DFT results

formula; space group; case; theory; result
Nb2C; P-3m1; +2.4% biaxial strain in the (10-10) plane, other dimensions held; DFT-HSE06; "density of electronic states g(E) within roughly 0.2 eV on either side of the Fermi level 0.218 states/eV per atom; ⟨vF⟩ 3.708 10⁵ m/s; E_strain 26.57 meV per atom; mean in-plane stress (negative in compression) 12.29 GPa"
Ge2Sn; P4/nmm; on the lattice of Ni2Sn; DFT-r2SCAN; density of electronic states g(E) within roughly 0.2 eV on either side of the Fermi level 0.353 states/eV per atom
Ir2PdGe3; P4/mmm; -; HSE12+SOC; density of electronic states g(E) within roughly 0.2 eV on either side of the Fermi level 0.377 states/eV per atom
CrFe2I6; C2/m; -; PBEsol+SOC; "density of electronic states g(E) within roughly 0.2 eV on either side of the Fermi level 0.478 states/eV per atom; maximum atom-resolved spin moment 3.469 Bohr magnetons; largest single-atom μ_orb (magnitude) 0.112 Bohr magnetons"
Mg2Pt6C; Fm-3m; -; DFT-HSE06; density of electronic states g(E) within roughly 0.2 eV on either side of the Fermi level 0.055 states/eV per atom
VW3; Immm; keeping the TaW3 lattice; DFT-r2SCAN; "density of electronic states g(E) within roughly 0.2 eV on either side of the Fermi level 0.410 states/eV per atom; ⟨vF⟩ 6.516 10⁵ m/s; Drude ħω_p (rms average over x, y and z) 5.961 eV; ρ × λ (directional average) 11.01 10⁻¹⁶ Ω m²"
Au2Pd3In; P-6m2; -; r²SCAN+SOC; density of electronic states g(E) within roughly 0.2 eV on either side of the Fermi level 1.128 states/eV per atom
LaAgZn2; R3m; -; rMS-RPBEl; "density of electronic states g(E) within roughly 0.2 eV on either side of the Fermi level 0.838 states/eV per atom; ⟨vF⟩ 3.717 10⁵ m/s"
Ga2NSb; Pmc21; uniaxially strained by +2.4% along [100], zero transverse strain; DFT-PBEsol; "density of electronic states g(E) within roughly 0.2 eV on either side of the Fermi level 0.209 states/eV per atom; E_strain 3.786 meV per atom; stress along the uniaxial loading direction (positive for tension) 2.696 GPa"
Ag3Sb; Pmmn; +1.5% equibiaxial strain in (010); DFT-HSE06; "density of electronic states g(E) within roughly 0.2 eV on either side of the Fermi level 0.141 states/eV per atom; E_strain 2.917 meV per atom; mean in-plane stress (negative in compression) 1.462 GPa"
FeSi2; P4/mmm; -; DFT (LDA); "density of electronic states g(E) within roughly 0.2 eV on either side of the Fermi level 0.389 states/eV per atom; ⟨vF⟩ 2.410 10⁵ m/s"
Ba2Au2In; Immm; -; DFT-HSE06; density of electronic states g(E) within roughly 0.2 eV on either side of the Fermi level 0.587 states/eV per atom